First-principles data

[r²SCAN+rVV10] single silver adatom on molybdenum (110) subjected to 3% in-plane biaxial compression: distance to the nearest Mo atom (at the easiest hop's saddle) = 2.70 Å, height above the clean surface's outermost atom (at the easiest hop's saddle) = 2.32 Å, Bader charge (at the easiest hop's saddle) = -0.18 e, magnitude of its Hirshfeld spin moment (at the easiest hop's saddle) = 0.00 μB
[r²SCAN+rVV10] single adatom of C on a one-layer-thick MoTe₂ sheet (remark: the adatom is metastable, as it's lower once it enters or rearranges the surface): distance to the nearest Mo atom (at its lowest site) = 1.95 Å, height above the clean surface's outermost atom (at its lowest site) = -0.42 Å, Bader charge (at its lowest site) = -1.08 e, magnitude of its Hirshfeld spin moment (at its lowest site) = 0.00 μB